Compound  Symmetry  Case  Method  Strain normal to the (0001) plane [%]
NbAlN2  P-3m1  -1.2% biaxial strain in the (0001) plane  DFT-PBE  0.363
GeSi7  R3m  +1.6% biaxial strain in the (0001) plane  DFT-PBEsol  -0.683
4H-ZnS  P6₃mc, hexagonal  biaxial ε∥ = +0.5%, (0001) plane  DFT (LDA)  -0.326
Li2TaNbO6  R3  -2% biaxial strain in the (0001) plane  DFT-PBEsol  1.275
h-BN  P6₃/mmc, hexagonal  biaxial ε∥ = -4.5%, (0001) plane  rev-vdW-DF2  -0.810
ordered Ta₀.₅Nb₀.₅C  P-6m2, hexagonal  biaxial ε∥ = +1.6%, (0001) plane  DFT (LDA)  -0.484
ordered CuGa₀.₅Al₀.₅O₂  P-3m1, trigonal  biaxial ε∥ = +2.4%, (0001) plane  DFT-PBEsol  -0.913
ordered In₀.₂₅Ga₀.₇₅Se  P3m1, trigonal  biaxial ε∥ = -2%, (0001) plane  PBE+D3(BJ)  1.289